DFT results

CuGaHg2Te4 (space group I-4)
functional: TASK
me*: 0.03 m_0

Mg8SSe7 (space group P3m1), -3% biaxial strain in the (0001) plane
functional: DFT (PBEsol)
harmonic mean of the directional hole effective masses: 0.673 m_0
energy relative to the unstrained structure: 11.52 meV/atom
average in-plane stress (tensile positive): -2.448 GPa

MgPb2SSeTe (space group Cm)
functional: DFT (r2SCAN)
remark: doubtful
mean high-frequency relative permittivity: 11.76
long-wavelength index of refraction (isotropic average): 3.430

Al5RuSc (space group P4/mmm)
functional: PET-OMat-S (machine-learned potential)
V/N: 17.2 Å³ per atom